Calculated properties

formula  symmetry  expt.  theory  remark  heat of formation [eV atom⁻¹]
AlAsGa<sub>5</sub>P<sub>5</sub>  Cm, monoclinic  -  MACE-MPA-0 (machine-learned potential)  -  -0.28
C<sub>2</sub>MoReTe<sub>2</sub>  P2/m, monoclinic  -  PBE  doubtful: it includes the strain energy of another functional's geometry  0.81
HSi<sub>3</sub>Y<sub>5</sub>  P6<sub>3</sub>/mcm, hexagonal  -  PBE  -  -0.74
InLi  R-3m, rhombohedral  -  MACE-MPA-0 (machine-learned potential)  -  -0.19
Ga3Zn  Pm-3m  -  PBEsol  -  0.04
Mn<sub>3</sub>NZn  Pm-3m, cubic  -  revPBE  not the ground state; doubtful: it includes the strain energy of another functional's geometry  -0.27
S<sub>2</sub>W  R-3m, rhombohedral  S2W (P63/mmc): formation enthalpy = -62 kcal/mol (298 K)  rev-vdW-DF2  -  -0.68
HfPt<sub>3</sub>Se<sub>8</sub>  C2/m, monoclinic  -  LDA  doubtful: it includes the strain energy of another functional's geometry  -0.55
CuNiSn<sub>2</sub>  Pnnm, orthorhombic  -  RPBE  -  -0.11
monoclinic ClKO<sub>3</sub>  -  formation enthalpy = -93.5 kcal/mol (monoclinic, 298 K)  TPSS  doubtful: it includes the strain energy of another functional's geometry  -0.67
HILi<sub>2</sub>O  Pnma, orthorhombic  -  r2SCAN  -  -1.61
ordered W<sub>0.5</sub>Mo<sub>0.5</sub>  Ama2, orthorhombic  -  PBEsol  doubtful: it includes the strain energy of another functional's geometry  0.09
CGe<sub>9</sub>  R3m, rhombohedral  -  revTPSS  doubtful: it includes the strain energy of another functional's geometry  0.27
KLaZr2O6  Amm2  -  PBE  doubtful: it includes the strain energy of another functional's geometry  -3.28
O<sub>4</sub>SiTi  I4<sub>1</sub>md, tetragonal  -  vdW-DF2  doubtful: it includes the strain energy of another functional's geometry  -2.89
Ni<sub>3</sub>Ru<sub>3</sub>TiW  Pmm2, orthorhombic  -  PBE  -  -0.19
Ba<sub>2</sub>HfO<sub>6</sub>Pb  I4/m, tetragonal  -  optB88-vdW  -  -2.87
cubic HfO<sub>2</sub>  -  HfO2 (phase not stated): formation enthalpy = -1113 kJ/mol (298 K)  WC  -  -3.51
AsGa<sub>6</sub>P<sub>5</sub>  C222, orthorhombic  -  PBEsol  -  -0.39
Zn2SSe  P3m1  -  PET-OMat-S (machine-learned potential)  -  -0.75
Ir<sub>5</sub>Sn<sub>7</sub>  I4mm, tetragonal  -  PBE  -  -0.25
Cr<sub>2</sub>O<sub>10</sub>P<sub>2</sub>Sr  Fddd, orthorhombic  -  PBE+U  -  -2.61
Se<sub>4</sub>TaW  P-3m1, trigonal  -  PET-OMat-S (machine-learned potential)  doubtful: it includes the strain energy of another functional's geometry  -0.66
GeSiSnTe<sub>6</sub>  Cc, monoclinic  -  SevenNet-0 (machine-learned potential)  doubtful: it relaxed to a cell whose proportions differ from the given one's by over 8%  -0.07
Al<sub>2</sub>As<sub>2</sub>GaP  Imm2, orthorhombic  -  PBE+D3(BJ)  -  -0.41
Ba<sub>3</sub>O<sub>9</sub>TaTi<sub>2</sub>  P4/mmm, tetragonal  -  r2SCAN  doubtful: it includes the strain energy of another functional's geometry  -3.35
ordered Zr<sub>1.5</sub>Ti<sub>0.5</sub>N  Pm, monoclinic  -  r2SCAN  doubtful: it includes the strain energy of another functional's geometry  -1.39
CuLu<sub>3</sub>S<sub>3</sub>Te<sub>2</sub>  P-62m, hexagonal  -  PBE  -  -1.08
ordered NbSe<sub>0.5</sub>S<sub>0.5</sub>  P-6m2, hexagonal  -  PET-MAD-S 1.6 (machine-learned potential)  -  -0.89
ordered Ge<sub>0.75</sub>Sn<sub>0.25</sub>  P3m1, trigonal  -  PBE+D3(BJ)  -  0.06
MoSnTe<sub>4</sub>  P2/m, monoclinic  -  vdW-DF  -  -0.04
CdPbTe<sub>2</sub>  R3m, rhombohedral  -  r2SCAN  doubtful: it includes the strain energy of another functional's geometry  -0.41